Calculations on solid Ti(C11H23N2)2Cl2 (C11H23N2 has SMILES CCCCC(=NC(C)C)[N-]C(C)C) (molecular crystal, space group Pccn, 4 formula units per primitive cell) with rev-vdW-DF2 yield a density of 1.224 g/cm³, a shortest lattice constant of 10.847 Å, a middle lattice constant of 15.547 Å and a longest lattice constant of 15.620 Å.